We ran DFT (PBEsol) on Heusler LuPt2In and found that its magnetic moment is 0.00 μB per atom.
We ran DFT (r2SCAN) on SrGeTeS in Pmn21 and found that its magnetic moment is 0.00 μB per atom.
We ran DFT (r2SCAN) on Rb3Au3As2 in R-3m and found that its magnetic moment is 0.00 μB per atom.
When B2 PdAl is calculated with DFT (r2SCAN), the magnetic moment is 0.00 μB per atom.